At the r²SCAN+rVV10 level, a neutral vacant oxygen site (Va_O) (site 1 of 6) in NbZnLaBaO6 (P1, #1) (40-atom cell, chemical potentials of the pure elements) shows a defect formation energy of 5.8 eV.

At the HSE06 level, a neutral Ga-on-Ag antisite in AgGa6Sn (P4/mmm) (32-atom cell, from the pure elements) (remark: doubtful: it includes the strain energy of another functional's geometry) shows a defect formation energy of -0.2 eV.

According to r2SCAN, Zr5TeS3 (Cm, #8) has a formation energy of -1.3 eV/atom.

According to r²SCAN+SOC, a neutral Mo-on-Ta antisite in Zr2Ta2MoC5 (C2/m) (30-atom cell, from the pure elements) (remark: doubtful: it includes the strain energy of another functional's geometry) has a defect formation energy of 1.6 eV.